Crystal, Symmetry, Case, Theory, Bader charge of He [e], Bader volume of He [Å³]
ruthenium monosilicide, Pm3̄m, "one He atom captured by the Si monovacancy, He coordinated by 8 Ru and 6 Si", r²SCAN, -0.09, 4.8